DFT results

transition-state theory on r²SCAN on r²SCAN+rVV10 geometries gives one triplet O2 molecule in hydrogenated amorphous silicon nitride (SiN:H) with 20% H (modelled as Si44N62H26) (remark: not checked against measurements; the glass is a bond-switching model; the search can miss sites where the gas takes an electron or reacts; for the intact gas, which may also react with the glass; may be too low, as a cell with no path isn't counted; uncertain by an order of magnitude or more; a real film may be far more permeable; in some cells the gas is partly an ion, which semilocal DFT favours, or some of the gas's spin passes to the glass) a decadic logarithm of the gas permeability coefficient in mol/(m s Pa), low-concentration limit, 25 °C, median of 4 model cells of -52.9, a decadic logarithm of the gas permeability coefficient in mol/(m s Pa), low-concentration limit, 200 °C, median of 4 model cells of -39.1 and a decadic logarithm of the gas permeability coefficient in mol/(m s Pa), low-concentration limit, 400 °C, median of 4 model cells of -32.1.

ωB97M-V//r²SCAN+rVV10 gives the reaction Ru(tmm)(CO)3 → Ru(tmm)(CO)2* + CO (Ru(tmm)(CO)3 = tricarbonyl(trimethylenemethane)ruthenium) at a full inhibitor layer of acetic acid (bound by AcOH + OH* → C2H3O2* + H2O; 3.4 per nm²) on amorphous SiO2 with 4.1 OH per nm² (1.45 nm² cell) (remark: not checked against measurements; from a constrained structure, not a true saddle; one patch of a glass that a learned potential made; the constraint may raise the top; the slab has a lower form) a transition-state energy relative to the separated reactants of 1.06 eV, a barrier height measured from the adsorbed state of 1.72 eV and a transition-state energy difference between the inhibited and uninhibited surfaces (inhibited − uninhibited, each at its best site) of 0.22 eV.

r²SCAN+rVV10//rev-vdW-DF2 gives the reaction AlH(N(CH3)3)* → Al(N(CH3)3)* + H* on Al/Ni-terminated NiAl(110) (remark: this method puts whole depositions too far uphill) a reaction energy relative to isolated adsorbed species, without coadsorbate interactions of -0.16 eV.

RPBE//r²SCAN+rVV10 gives the reaction Ir* + Hacac(g) → Ir(acac)(g) + 0.5 H2(g) at the added Ir atom (originally bonded to 3 Ir) on Ir(111) with an adatom (1.59 nm² cell) (remark: not checked against measurements; its electronic state is in doubt) an overall reaction energy, normalized per atom removed of 3.15 eV.

HSE06//r²SCAN+rVV10 gives the removal of one surface atom as LaCl3(g) on reconstructed hydroxylated hexagonal La2O3(0001) with OH groups after adsorption of 5.0 HCl/nm² (surface unit cell of 1.20 nm²) (remark: not checked against measurements; a rebuilt layer, which a real surface needn't reach; an upper bound) a lowest-energy removal cost among the sites examined, any ligands taken off the surface of 3.44 eV.

r²SCAN on PBEsol geometries predicts that randomly distributed O interstitials in CuAl2 (copper dialuminide) [I4/mcm, no. 140] (defect-to-lattice-site ratio 11.9:100) (remark: a cell changed shape, which a film might not allow) has a density of states at the Fermi level of 0.27 states/(eV atom).

B2GP-PLYP-D3(BJ)//ωB97X-D3(BJ) gives the gas-phase dissociative electron attachment e⁻ + W(vinyl)F5 → WF5⁻ + C2H3 (remark: not checked against measurements) a thermodynamic threshold (T = 0 K) of 0.23 eV.

DFT (r2SCAN) gives HfO2:Al (Pca2₁, 6.25% cation-site substitution, 1.56% of O sites vacant for charge balance) ((001)-oriented film at -2% biaxial strain, single Hf30Al2O63 special quasirandom structure) (remark: not checked against measurements) an a-axis length of 5.139 angstrom, a lattice parameter b of 4.910 angstrom and a cell length c of 5.106 angstrom.